DFT results

Crystal; Symmetry; Method; Remark; ΔH_mix relative to NbLi (Pm-3m) and TiLi (Pm-3m) [meV/atom]
cubic Ti3NbLi4 intermetallic; #229; DFT-PBE; doubtful: it includes the strain energy of another functional's geometry; -9.669